single gas-phase pair of neutral Mn and Cu atoms, classical trajectories on the repulsive branch of the lowest potential curve found, at the stated c.m. energy
functional: scalar-relativistic LDA
remark: not checked against measurements
momentum-transfer cross section (at 100 eV): 3.21 Å²
momentum-transfer cross section (at 300 eV): 1.97 Å²
momentum-transfer cross section (at 1000 eV): 1.05 Å²
momentum-transfer cross section (at 3000 eV): 0.559 Å²

single gas-phase pair of neutral Mo and W atoms, classical trajectories on the repulsive branch of the lowest potential curve found, at the stated c.m. energy
functional: scalar-relativistic PBE0
remark: not checked against measurements
momentum-transfer cross section (at 100 eV): 4.63 Å²
momentum-transfer cross section (at 300 eV): 3.18 Å²
momentum-transfer cross section (at 1000 eV): 1.90 Å²
momentum-transfer cross section (at 3000 eV): 1.07 Å²

single gas-phase pair of neutral Ne and W atoms, classical trajectories on the repulsive branch of the lowest potential curve found, at the stated c.m. energy
functional: scalar-relativistic CCSD(T)
remark: not checked against measurements
momentum-transfer cross section (at 100 eV): 3.29 Å²
momentum-transfer cross section (at 300 eV): 1.95 Å²
momentum-transfer cross section (at 1000 eV): 1.03 Å²
momentum-transfer cross section (at 3000 eV): 0.513 Å²

single gas-phase pair of neutral Ti and Ta atoms, classical trajectories on the repulsive branch of the lowest potential curve found, at the stated c.m. energy
functional: scalar-relativistic PBE0
remark: not checked against measurements
momentum-transfer cross section (at 100 eV): 3.96 Å²
momentum-transfer cross section (at 300 eV): 2.58 Å²
momentum-transfer cross section (at 1000 eV): 1.47 Å²
momentum-transfer cross section (at 3000 eV): 0.786 Å²

single gas-phase pair of neutral Br and Tl atoms, classical trajectories on the repulsive branch of the lowest potential curve found, at the stated c.m. energy
functional: scalar-relativistic LDA
remark: not checked against measurements
momentum-transfer cross section (at 100 eV): 5.16 Å²
momentum-transfer cross section (at 300 eV): 3.35 Å²
momentum-transfer cross section (at 1000 eV): 1.92 Å²
momentum-transfer cross section (at 3000 eV): 1.05 Å²

single gas-phase pair of neutral Cd and Au atoms, classical trajectories on the repulsive branch of the lowest potential curve found, at the stated c.m. energy
functional: scalar-relativistic ωB97M-V
remark: not checked against measurements
momentum-transfer cross section (at 100 eV): 5.75 Å²
momentum-transfer cross section (at 300 eV): 3.74 Å²
momentum-transfer cross section (at 1000 eV): 2.14 Å²
momentum-transfer cross section (at 3000 eV): 1.21 Å²

single gas-phase pair of neutral Cr and Y atoms, classical trajectories on the repulsive branch of the lowest potential curve found, at the stated c.m. energy
functional: scalar-relativistic ωB97M-V
remark: not checked against measurements
momentum-transfer cross section (at 100 eV): 3.76 Å²
momentum-transfer cross section (at 300 eV): 2.39 Å²
momentum-transfer cross section (at 1000 eV): 1.32 Å²
momentum-transfer cross section (at 3000 eV): 0.662 Å²

single gas-phase pair of neutral Na and Ni atoms, classical trajectories on the repulsive branch of the lowest potential curve found, at the stated c.m. energy
functional: scalar-relativistic r²SCAN
remark: not checked against measurements
momentum-transfer cross section (at 100 eV): 2.66 Å²
momentum-transfer cross section (at 300 eV): 1.55 Å²
momentum-transfer cross section (at 1000 eV): 0.729 Å²
momentum-transfer cross section (at 3000 eV): 0.337 Å²

single gas-phase pair of neutral Kr and Sb atoms, classical trajectories on the repulsive branch of the lowest potential curve found, at the stated c.m. energy
functional: scalar-relativistic ωB97M-V
remark: not checked against measurements
momentum-transfer cross section (at 100 eV): 5.38 Å²
momentum-transfer cross section (at 300 eV): 3.28 Å²
momentum-transfer cross section (at 1000 eV): 1.81 Å²
momentum-transfer cross section (at 3000 eV): 0.943 Å²

single gas-phase pair of neutral Kr and Sn atoms, classical trajectories on the repulsive branch of the lowest potential curve found, at the stated c.m. energy
functional: scalar-relativistic CCSD(T)
remark: not checked against measurements
momentum-transfer cross section (at 100 eV): 5.26 Å²
momentum-transfer cross section (at 300 eV): 3.22 Å²
momentum-transfer cross section (at 1000 eV): 1.79 Å²
momentum-transfer cross section (at 3000 eV): 0.933 Å²

single gas-phase pair of neutral Ne and Cr atoms, classical trajectories on the repulsive branch of the lowest potential curve found, at the stated c.m. energy
functional: scalar-relativistic Hartree-Fock
remark: not checked against measurements
momentum-transfer cross section (at 100 eV): 2.66 Å²
momentum-transfer cross section (at 300 eV): 1.38 Å²
momentum-transfer cross section (at 1000 eV): 0.657 Å²
momentum-transfer cross section (at 3000 eV): 0.290 Å²

single gas-phase pair of neutral Mo and La atoms, classical trajectories on the repulsive branch of the lowest potential curve found, at the stated c.m. energy
functional: scalar-relativistic PBE0
remark: not checked against measurements
momentum-transfer cross section (at 100 eV): 5.20 Å²
momentum-transfer cross section (at 300 eV): 3.45 Å²
momentum-transfer cross section (at 1000 eV): 1.95 Å²
momentum-transfer cross section (at 3000 eV): 1.06 Å²

an isolated pair of neutral B and Cs atoms, lowest electronic state found, classical scattering by the repulsive part of the potential, by centre-of-mass energy
functional: scalar-relativistic PBE0
remark: not checked against measurements; the basis may hold a barely bound electron too tightly
momentum-transfer cross section (at 1000 eV): 0.740 Å²
momentum-transfer cross section (at 3000 eV): 0.308 Å²

single gas-phase pair of neutral Xe and Tl atoms, classical trajectories on the repulsive branch of the lowest potential curve found, at the stated c.m. energy
functional: scalar-relativistic r²SCAN
remark: not checked against measurements
momentum-transfer cross section (at 100 eV): 6.31 Å²
momentum-transfer cross section (at 300 eV): 4.06 Å²
momentum-transfer cross section (at 1000 eV): 2.36 Å²
momentum-transfer cross section (at 3000 eV): 1.31 Å²

single gas-phase pair of neutral Mg and Nb atoms, classical trajectories on the repulsive branch of the lowest potential curve found, at the stated c.m. energy
functional: scalar-relativistic Hartree-Fock
remark: not checked against measurements
momentum-transfer cross section (at 100 eV): 3.77 Å²
momentum-transfer cross section (at 300 eV): 2.08 Å²
momentum-transfer cross section (at 1000 eV): 1.00 Å²
momentum-transfer cross section (at 3000 eV): 0.469 Å²

single gas-phase pair of neutral H and Na atoms, classical trajectories on the repulsive branch of the lowest potential curve found, at the stated c.m. energy
functional: scalar-relativistic CCSD(T)
remark: not checked against measurements
momentum-transfer cross section (at 100 eV): 0.464 Å²
momentum-transfer cross section (at 300 eV): 0.184 Å²
momentum-transfer cross section (at 1000 eV): 0.0525 Å²